Computed values

According to rVV10, monoclinic ordered GaSe0.75S0.25 (Cm) (Cm chemical order, 50% hetero-pairs) has an enthalpy of formation of -0.60 eV atom⁻¹.

According to PET-OMat-S (machine-learned potential), orthorhombic TaRbCs2S2Se2 (Ccc2) has an enthalpy of formation of -1.23 eV atom⁻¹.

According to DFT (PBEsol), MgCdBe2Te4 (P3m1) has an enthalpy of formation of -0.39 eV atom⁻¹.

According to MS-PBEl, monoclinic CuMgF6 (C2/m) (remark: doubtful: it includes the strain energy of another functional's geometry) has an enthalpy of formation of -1.76 eV atom⁻¹.